Simulation summary

At the HSE06+D3 level, triclinic C6H12N2PdS4 (P-1) (at 1.5 GPa) shows a d_max from Pd to its first coordination shell of 2.326 Å and a volumetric change of -9.769 %.

At the r²SCAN level, orthorhombic In2Au3Pd3 (Pmmm) shows a d_max from Pd to its first coordination shell of 2.926 Å.

According to PBEsol, orthorhombic Ni7PdPtMn3 (Pmmm) (at 6 GPa) has a d_max from Pd to its first coordination shell of 2.626 Å and a volumetric change of -2.687 %.

At the r²SCAN level, Nb2V2PdIn (Cmm2) (-2.4% uniaxial strain along [010]) shows a d_max from Pd to its first coordination shell of 3.391 Å and a mean transverse normal strain of 0.749 %.